Simulation summary

molybdenum disilicide in I4/mmm, unsupported (101) film with a thickness of 1.19 nm, made, 12 atomic layers, both faces Si-terminated and cut 0.99 Å above the next Mo layer, with 7.4 Cl atoms/nm² adsorbed in an ordered layer on the top face, 300 K, current along [010], by projection on atomic spheres | r²SCAN (remark: the adsorbed atoms are so close that they probably repel and overlap) | fraction of the ballistic conductance carried by layer 12 from the top (Si): 8.6 %
tantalum arsenide in I41md, unsupported (001) film with a thickness of 2.93 nm, made, 20 atomic layers, unlike faces with the top one Ta-terminated, 300 K, current along the less conductive in-plane <100> axis, by projection on atomic spheres | r²SCAN (remark: magnetic here, unlike the bulk, perhaps spuriously) | fraction of the ballistic conductance carried by layer 13 from the top (Ta): 4.6 % | fraction of the ballistic conductance carried by layer 14 from the top (As): 1.2 % | fraction of the ballistic conductance carried by layer 15 from the top (Ta): 6.7 % | fraction of the ballistic conductance carried by layer 16 from the top (As): 1.1 % | fraction of the ballistic conductance carried by layer 17 from the top (Ta): 6.3 % | fraction of the ballistic conductance carried by layer 18 from the top (As): 1.8 %